Calculated properties

According to r²SCAN0, tetragonal GaRb4Br5 in I4 has a cell volume per atom of 39.5 A^3/atom. According to WC, hexagonal ZnAuNd2Si2 in P-6m2 (at 6 GPa) has a near-Fermi-level density of states (DOS, window half-width ≈ 0.2 eV) of 1.575 states/eV per atom, a near-E_F spin polarization of 84.95 % and a largest local magnetic moment (spin contribution) of 3.584 μ_B. According to PET-OMAD-S (machine-learned potential), tetragonal RbCl2 in I4/mmm has a lowest ω_opt(Γ) (< 0 if imaginary) of 24.29 cm⁻¹. At the DFT-r2SCAN level, tetragonal V3NbY4Si4 in I-42m (remark: doubtful) shows a near-E_F spin polarization of 14.16 % and a largest local magnetic moment (spin contribution) of 1.129 μ_B. According to DFT-r2SCAN, tetragonal Sn2ZnLu in P4/nmm has a formation energy from the elements of -0.38 eV per atom. According to DSH, orthorhombic Ca2GeSe4 in Ama2 has a calculated band gap of 3.09 eV. At the DFT-PBEsol level, rhombohedral In3B4P4As3 in R3m shows a cell volume per atom of 16.8 A^3/atom. According to PBEsol+DMFT, monoclinic SrTiO3 (strontium titanium oxide) in P2_1/m (+1.5% uniaxial strain along [001]) has a maximum long-time d-shell magnetic moment in the paramagnetic phase of 0.046 μ_B and a maximum instantaneous local moment of a d shell of 1.197 μ_B.